Compound; Case; Theory; Remark; Result
amorphous In-Ga-Zn-O (In:Ga:Zn = 1:1:4); "O atom (bonded to 4 Zn; 3.24 Å from the defect) at an O vacancy (charge 0; the missing O was bonded to 1 Ga and 2 Zn; nearest metals Ga at 1.5 Å, Zn at 1.7 Å, Zn at 1.7 Å, Zn at 3.4 Å and Zn at 3.4 Å)"; r²SCAN; "not checked against measurements; a learned potential made the glass; with the core hole its sign may differ"; "initial-state O 1s binding-energy shift (relative to its element's mean in the defect-free film) -0.21 eV; initial-state O 1s binding-energy shift (relative to the same atom without the defect) 0.12 eV"
amorphous In-Ga-Zn-O (In:Ga:Zn = 3:1:1); "O atom (bonded to 2 In and 2 Zn; 3.76 Å from the defect) at interstitial H (charge +1; as a hydroxyl; nearest metals Ga at 2.5 Å, Zn at 2.6 Å, In at 2.7 Å, In at 2.9 Å and In at 3.1 Å)"; r²SCAN; "not checked against measurements; a learned potential made the glass; without the cell's charged background, about 0.2 eV higher per unit of positive charge; with the core hole its sign may differ"; "initial-state O 1s binding-energy shift (relative to its element's mean in the defect-free film) -0.01 eV; initial-state O 1s binding-energy shift (relative to the same atom without the defect) 0.10 eV"
amorphous Ga-Zn oxide (Ga:Zn = 1:1); "O atom (bonded to 1 Ga and 3 Zn; 3.49 Å from the defect) at an O vacancy holding one H (charge -1; as H on metal; the missing O was bonded to 2 Ga and 2 Zn; nearest metals Zn at 1.9 Å, Ga at 2.1 Å, Ga at 2.1 Å, Zn at 2.2 Å and Zn at 3.2 Å)"; r²SCAN; "not checked against measurements; a learned potential made the glass; metals trap two of the electrons, and in HSE06 such forms are almost never as stable as charge +1; without the cell's charged background, about 0.2 eV higher per unit of positive charge; with the core hole its sign may differ"; "initial-state O 1s binding-energy shift (relative to its element's mean in the defect-free film) 0.30 eV; initial-state O 1s binding-energy shift (relative to the same atom without the defect) -0.07 eV"
Ga2O3 in the amorphous state; "O atom (bonded to 3 Ga; 3.64 Å from the defect) at an O vacancy (charge +2; the missing O was bonded to 3 Ga; nearest metals Ga at 2.6 Å, Ga at 2.8 Å, Ga at 2.8 Å, Ga at 3.0 Å and Ga at 3.2 Å)"; r²SCAN; "not checked against measurements; a learned potential made the glass; without the cell's charged background, about 0.2 eV higher per unit of positive charge; with the core hole its sign may differ"; "initial-state O 1s binding-energy shift (relative to its element's mean in the defect-free film) -0.42 eV; initial-state O 1s binding-energy shift (relative to the same atom without the defect) 0.00 eV"
low-density a-InGaZnO4 (ρ = 4.75 g/cm³); "O atom (bonded to 3 In and 1 Zn; 2.61 Å from the defect) at an O vacancy holding one H (charge +1; as H on metal; the missing O was bonded to 1 In, 2 Ga and 1 Zn; nearest metals Ga at 1.9 Å, Ga at 2.2 Å, In at 2.3 Å, Zn at 2.5 Å and Ga at 3.0 Å)"; r²SCAN; "not checked against measurements; a learned potential made the glass; without the cell's charged background, about 0.2 eV higher per unit of positive charge; with the core hole its sign may differ"; "initial-state O 1s binding-energy shift (relative to its element's mean in the defect-free film) 0.41 eV; initial-state O 1s binding-energy shift (relative to the same atom without the defect) 0.32 eV"
amorphous In-Ga-Zn-O (In:Ga:Zn = 5:1:6); "O atom (bonded to 1 In and 3 Zn; 2.80 Å from the defect) at an O vacancy holding two H (charge 0; as two H on metals; the missing O was bonded to 1 In and 3 Zn; nearest metals Zn at 1.9 Å, Zn at 1.9 Å, In at 2.1 Å, Zn at 2.2 Å and In at 3.6 Å)"; r²SCAN; "not checked against measurements; a learned potential made the glass; with the core hole its sign may differ"; "initial-state O 1s binding-energy shift (relative to its element's mean in the defect-free film) 0.38 eV; initial-state O 1s binding-energy shift (relative to the same atom without the defect) 0.06 eV"
amorphous In-Ga-Zn-O (In:Ga:Zn = 3:1:2); "O atom (neighbours Ga at 1.81 Å (which has 4 O), Zn at 1.90 Å (5 O), In at 2.23 Å (6 O); 3.4 Å from the defect) at an O vacancy (charge 0; the missing O was bonded to 2 In and 1 Ga; nearest metals In at 1.7 Å, In at 2.3 Å, Ga at 2.4 Å, Ga at 3.1 Å and Zn at 3.5 Å)"; r²SCAN; "not checked against measurements; a learned potential made the glass; it may ionize in a larger cell; with the core hole its sign may differ"; "initial-state O 1s binding-energy shift (relative to its element's mean in the defect-free film) -0.62 eV; initial-state O 1s binding-energy shift (relative to the same atom without the defect) -0.34 eV"
amorphous In-Ga oxide (In:Ga = 3:1); "O atom (bonded to 3 In and 1 Ga; 3.77 Å from the defect) at interstitial H (charge -1; as a hydroxyl; nearest metals In at 2.6 Å, In at 2.8 Å, In at 2.8 Å, In at 2.9 Å and Ga at 3.0 Å)"; r²SCAN; "not checked against measurements; a learned potential made the glass; the structure isn't a minimum in HSE06; it may ionize in a larger cell; metals trap two of the electrons, and in HSE06 such forms are almost never as stable as charge +1; includes a lasting rearrangement of the glass; without the cell's charged background, about 0.2 eV higher per unit of positive charge; with the core hole its sign may differ"; "initial-state O 1s binding-energy shift (relative to its element's mean in the defect-free film) 0.17 eV; initial-state O 1s binding-energy shift (relative to the same atom without the defect) -0.02 eV"
amorphous In-Ga-Zn-O (In:Ga:Zn = 1:3:6); "O atom (bonded to 2 In and 2 Zn; 3.88 Å from the defect) at interstitial H (charge +1; as a hydroxyl; nearest metals Ga at 2.4 Å, Zn at 2.4 Å, Zn at 2.6 Å, Ga at 3.2 Å and Zn at 3.4 Å)"; r²SCAN; "not checked against measurements; a learned potential made the glass; without the cell's charged background, about 0.2 eV higher per unit of positive charge; with the core hole its sign may differ"; "initial-state O 1s binding-energy shift (relative to its element's mean in the defect-free film) 0.06 eV; initial-state O 1s binding-energy shift (relative to the same atom without the defect) 0.18 eV"
amorphous In-Ga-Zn-O (In:Ga:Zn = 1:3:2); "O atom (bonded to 1 In, 2 Ga and 1 Zn; to 2 In and 1 Ga without the defect; 2.12 Å from the defect) at an O vacancy holding one H (charge -1; as H on metal; the missing O was bonded to 2 Ga and 1 Zn; nearest metals Zn at 1.9 Å, Ga at 2.0 Å, Ga at 2.7 Å, Ga at 3.2 Å and In at 3.4 Å)"; r²SCAN; "not checked against measurements; a learned potential made the glass; metals trap two of the electrons, and in HSE06 such forms are almost never as stable as charge +1; without the cell's charged background, about 0.2 eV higher per unit of positive charge; with the core hole its sign may differ"; "initial-state O 1s binding-energy shift (relative to its element's mean in the defect-free film) 0.16 eV; initial-state O 1s binding-energy shift (relative to the same atom without the defect) -0.03 eV"
amorphous ternary oxide containing indium and zinc in a mole ratio of 1 to 3; "O atom (neighbours In at 2.13 Å (which has 6 O), In at 2.15 Å (6 O), In at 2.16 Å (6 O), Zn at 2.28 Å (3 O); 3.62 Å from the defect) at an O vacancy (charge 0; the missing O was bonded to 1 In and 3 Zn; nearest metals Zn at 1.7 Å, Zn at 1.9 Å, In at 2.2 Å, Zn at 2.4 Å and Zn at 3.1 Å)"; r²SCAN; "not checked against measurements; a learned potential made the glass; it may ionize in a larger cell; with the core hole its sign may differ"; "initial-state O 1s binding-energy shift (relative to its element's mean in the defect-free film) -0.23 eV; initial-state O 1s binding-energy shift (relative to the same atom without the defect) -0.25 eV"
amorphous In-Ga-Zn-O (In:Ga:Zn = 2:2:1); "O atom (bonded to 3 Ga; 3.14 Å from the defect) at interstitial H (charge +1; as a hydroxyl; nearest metals Ga at 2.5 Å, In at 2.7 Å, Ga at 2.8 Å, Zn at 2.8 Å and In at 2.9 Å)"; r²SCAN; "not checked against measurements; a learned potential made the glass; without the cell's charged background, about 0.2 eV higher per unit of positive charge; with the core hole its sign may differ"; "initial-state O 1s binding-energy shift (relative to its element's mean in the defect-free film) 0.96 eV; initial-state O 1s binding-energy shift (relative to the same atom without the defect) 0.41 eV"
In2O3 in the amorphous state; "O atom (bonded to 3 In; 3.21 Å from the defect) at interstitial H (charge -1; as a hydroxyl; nearest metals In at 2.6 Å, In at 2.7 Å, In at 3.0 Å, In at 3.2 Å and In at 3.2 Å)"; r²SCAN; "not checked against measurements; a learned potential made the glass; it may ionize in a larger cell; metals trap two of the electrons, and in HSE06 such forms are almost never as stable as charge +1; includes a lasting rearrangement of the glass; without the cell's charged background, about 0.2 eV higher per unit of positive charge; with the core hole its sign may differ"; "initial-state O 1s binding-energy shift (relative to its element's mean in the defect-free film) -0.22 eV; initial-state O 1s binding-energy shift (relative to the same atom without the defect) 0.10 eV"
amorphous In-Ga oxide (In:Ga = 2:1); "O atom (bonded to 4 In; 3.18 Å from the defect) at an O vacancy (charge 0; the missing O was bonded to 4 In; nearest metals In at 1.9 Å, In at 2.1 Å, In at 2.2 Å, In at 2.6 Å and In at 3.6 Å)"; r²SCAN; "not checked against measurements; a learned potential made the glass; it may ionize in a larger cell; with the core hole its sign may differ"; "initial-state O 1s binding-energy shift (relative to its element's mean in the defect-free film) 0.47 eV; initial-state O 1s binding-energy shift (relative to the same atom without the defect) -0.04 eV"
amorphous In-Zn oxide (In:Zn = 2:1); "O atom (bonded to 1 In and 3 Zn; 3.33 Å from the defect) at an O vacancy holding one H (charge +1; as H on metal; the missing O was bonded to 3 In and 1 Zn; nearest metals Zn at 2.2 Å, In at 2.2 Å, In at 2.3 Å, In at 2.3 Å and Zn at 3.4 Å)"; r²SCAN; "not checked against measurements; a learned potential made the glass; without the cell's charged background, about 0.2 eV higher per unit of positive charge; with the core hole its sign may differ"; "initial-state O 1s binding-energy shift (relative to its element's mean in the defect-free film) 0.18 eV; initial-state O 1s binding-energy shift (relative to the same atom without the defect) -0.06 eV"
amorphous In-Zn oxide (In:Zn = 1:2); "O vacancy holding one H (charge -1; with two electrons trapped on metals)"; r²SCAN; "not checked against measurements; a learned potential made the glass; without the cell's charged background, about 0.2 eV higher per unit of positive charge; with the core hole its sign may differ; most sites may ionize in a larger cell; most sites are probably less stable than at charge +1"; "initial-state O 1s binding-energy shift (averaged over the O within 4 Å of the defect, relative to the same atoms without it, mean over 4 sites) -0.01 eV; initial-state O 1s binding-energy shift (averaged over the O within 4 Å of the defect, relative to the same atoms without it, lowest of 4 sites) -0.11 eV; initial-state O 1s binding-energy shift (averaged over the O within 4 Å of the defect, relative to the same atoms without it, highest of 4 sites) 0.07 eV"
amorphous In-Ga-Zn-O (In:Ga:Zn = 5:1:3); "O atom (bonded to 2 In and 2 Zn; 3.28 Å from the defect) at interstitial H (charge -1; as a hydroxyl; nearest metals Zn at 2.5 Å, Zn at 2.6 Å, Zn at 2.6 Å, In at 2.9 Å and In at 2.9 Å)"; r²SCAN; "not checked against measurements; a learned potential made the glass; metals trap two of the electrons, and in HSE06 such forms are almost never as stable as charge +1; includes a lasting rearrangement of the glass; without the cell's charged background, about 0.2 eV higher per unit of positive charge; with the core hole its sign may differ"; "initial-state O 1s binding-energy shift (relative to its element's mean in the defect-free film) -0.06 eV; initial-state O 1s binding-energy shift (relative to the same atom without the defect) -0.06 eV"
amorphous ternary oxide containing indium and zinc in a mole ratio of 1 to 1; "O atom (bonded to 3 In and 1 Zn; 2.72 Å from the defect) at interstitial H (charge -1; as H on metal; nearest metals Zn at 1.7 Å, Zn at 1.8 Å, In at 2.2 Å, Zn at 3.3 Å and Zn at 3.3 Å)"; r²SCAN; "not checked against measurements; a learned potential made the glass; usually not the lowest form at this charge; includes a lasting rearrangement of the glass; without the cell's charged background, about 0.2 eV higher per unit of positive charge; with the core hole its sign may differ"; "initial-state O 1s binding-energy shift (relative to its element's mean in the defect-free film) -0.56 eV; initial-state O 1s binding-energy shift (relative to the same atom without the defect) -0.07 eV"
amorphous In-Ga-Zn oxide (In:Ga:Zn = 10:1:1); "O atom (bonded to 3 In; 3.62 Å from the defect) at interstitial H (charge +1; as a hydroxyl; nearest metals In at 2.5 Å, In at 2.7 Å, Ga at 2.7 Å, In at 2.8 Å and In at 2.9 Å)"; r²SCAN; "not checked against measurements; a learned potential made the glass; includes a lasting rearrangement of the glass; without the cell's charged background, about 0.2 eV higher per unit of positive charge; with the core hole its sign may differ"; "initial-state O 1s binding-energy shift (relative to its element's mean in the defect-free film) -0.50 eV; initial-state O 1s binding-energy shift (relative to the same atom without the defect) -0.26 eV"
amorphous In-Ga-Zn oxide (In:Ga:Zn = 2:1:2); "O atom (bonded to 1 In, 1 Ga and 1 Zn; 3.01 Å from the defect) at an O vacancy holding one H (charge +1; as H on metal; the missing O was bonded to 2 In and 2 Zn; nearest metals Zn at 1.8 Å, Zn at 1.9 Å, In at 2.2 Å, In at 2.6 Å and Ga at 3.4 Å)"; r²SCAN; "not checked against measurements; a learned potential made the glass; without the cell's charged background, about 0.2 eV higher per unit of positive charge; with the core hole its sign may differ"; "initial-state O 1s binding-energy shift (relative to its element's mean in the defect-free film) -0.17 eV; initial-state O 1s binding-energy shift (relative to the same atom without the defect) 0.26 eV"
amorphous In-Ga-Zn-O (In:Ga:Zn = 2:1:1); "O atom (bonded to 1 In and 2 Ga; 3.37 Å from the defect) at an O vacancy (charge 0; the missing O was bonded to 1 In and 2 Ga; nearest metals Ga at 1.6 Å, Ga at 1.6 Å, In at 2.1 Å, Zn at 3.2 Å and In at 3.2 Å)"; r²SCAN; "not checked against measurements; a learned potential made the glass; with the core hole its sign may differ"; "initial-state O 1s binding-energy shift (relative to its element's mean in the defect-free film) -0.22 eV; initial-state O 1s binding-energy shift (relative to the same atom without the defect) -0.11 eV"
amorphous In-Ga-Zn-O (In:Ga:Zn = 1:2:1); "O atom (bonded to 1 In, 2 Ga and 1 Zn; 3.14 Å from the defect) at an O vacancy (charge 0; the missing O was bonded to 1 In, 2 Ga and 1 Zn; nearest metals In at 1.4 Å, Ga at 1.8 Å, Zn at 2.5 Å, Ga at 2.5 Å and Ga at 3.5 Å)"; r²SCAN; "not checked against measurements; a learned potential made the glass; with the core hole its sign may differ"; "initial-state O 1s binding-energy shift (relative to its element's mean in the defect-free film) -0.02 eV; initial-state O 1s binding-energy shift (relative to the same atom without the defect) -0.17 eV"
amorphous ternary oxide containing indium and gallium in a mole ratio of 1 to 2; "O atom (bonded to 2 In and 2 Ga; 2.71 Å from the defect) at an O vacancy holding one H (charge +1; as H on metal; the missing O was bonded to 1 In and 3 Ga; nearest metals Ga at 2.1 Å, Ga at 2.1 Å, In at 2.2 Å, Ga at 2.4 Å and Ga at 3.2 Å)"; r²SCAN; "not checked against measurements; a learned potential made the glass; without the cell's charged background, about 0.2 eV higher per unit of positive charge; with the core hole its sign may differ"; "initial-state O 1s binding-energy shift (relative to its element's mean in the defect-free film) 0.57 eV; initial-state O 1s binding-energy shift (relative to the same atom without the defect) 0.31 eV"
amorphous In-Ga-Zn oxide (In:Ga:Zn = 1:1:2); "O atom (bonded to 1 In, 1 Ga and 2 Zn; 2.82 Å from the defect) at an O vacancy holding two H (charge 0; as two H on metals; the missing O was bonded to 2 In and 2 Zn; nearest metals Zn at 1.8 Å, In at 2.2 Å, In at 2.4 Å, Zn at 3.0 Å and Ga at 3.4 Å)"; r²SCAN; "not checked against measurements; a learned potential made the glass; with the core hole its sign may differ"; "initial-state O 1s binding-energy shift (relative to its element's mean in the defect-free film) 0.17 eV; initial-state O 1s binding-energy shift (relative to the same atom without the defect) -0.05 eV"
amorphous ternary oxide containing indium and zinc in a mole ratio of 1 to 5; "O atom (bonded to 4 Zn; 3.93 Å from the defect) at interstitial H (charge +1; as a hydroxyl; nearest metals Zn at 2.5 Å, Zn at 2.5 Å, Zn at 2.6 Å, Zn at 2.7 Å and Zn at 2.8 Å)"; r²SCAN; "not checked against measurements; a learned potential made the glass; includes a lasting rearrangement of the glass; without the cell's charged background, about 0.2 eV higher per unit of positive charge; with the core hole its sign may differ"; "initial-state O 1s binding-energy shift (relative to its element's mean in the defect-free film) -0.53 eV; initial-state O 1s binding-energy shift (relative to the same atom without the defect) 0.01 eV"
amorphous Ga-Zn oxide (Ga:Zn = 1:5); "O atom (bonded to 4 Zn; 2.87 Å from the defect) (the lower in shift of 2 such) at an O vacancy holding two H (charge +2; as one H on metal and a hydroxyl; the missing O was bonded to 2 Ga and 1 Zn; nearest metals Ga at 1.4 Å, Zn at 1.9 Å, Ga at 2.3 Å, Zn at 3.6 Å and Zn at 3.6 Å)"; r²SCAN; "not checked against measurements; a learned potential made the glass; includes a lasting rearrangement of the glass; without the cell's charged background, about 0.2 eV higher per unit of positive charge; with the core hole its sign may differ"; "initial-state O 1s binding-energy shift (relative to its element's mean in the defect-free film) 0.09 eV; initial-state O 1s binding-energy shift (relative to the same atom without the defect) 0.03 eV"
amorphous In-Ga-Zn oxide (In:Ga:Zn = 3:2:1); "O atom (bonded to 3 In and 1 Ga; 2.49 Å from the defect) at an O vacancy holding one H (charge -1; as H on metal; the missing O was bonded to 2 In and 2 Ga; nearest metals Ga at 2.0 Å, In at 2.1 Å, In at 2.2 Å, Ga at 2.2 Å and In at 3.5 Å)"; r²SCAN; "not checked against measurements; a learned potential made the glass; metals trap two of the electrons, and in HSE06 such forms are almost never as stable as charge +1; without the cell's charged background, about 0.2 eV higher per unit of positive charge; with the core hole its sign may differ"; "initial-state O 1s binding-energy shift (relative to its element's mean in the defect-free film) 0.25 eV; initial-state O 1s binding-energy shift (relative to the same atom without the defect) 0.16 eV"